Q: What does PBE give for ScCuSi (P4/nmm)?
A: The net magnetization is 0.00 Bohr magnetons per atom.

Task: estimate the r2SCAN+rVV10 result for NaNi2S2 (I4/mmm).
Answer: net magnetization 0.00 Bohr magnetons per atom

Task: estimate the r2SCAN+rVV10 result for CsSnS2 (C2).
Answer: net magnetization 0.00 Bohr magnetons per atom

Task: estimate the r²SCAN result for GdBiCuO4 (Cmcm).
Answer: net magnetization 0.00 Bohr magnetons per atom